Computed values

Ge1 Hf2 O6 Sn1, Zr at the Hf position (ZrHf) in a sheet, 1/6 substitution
functional: LAK
remark: doubtful
valence band maximum below the vacuum level: 6.2 eV

Ca1 Ge1(001) surface (space group Cmcm), film 15.7 angstroms in thickness
functional: DFT (PBE)
remark: doubtful: it includes the strain energy of another functional's geometry
surface energy σ: 0.6 J m⁻²